Computed values

Calculations on CoPt4Ni3 (space group I4/mmm) with EAM (force field) (remark: without LO-TO splitting) yield a highest-frequency Γ mode without LO–TO splitting of 245 cm^-1.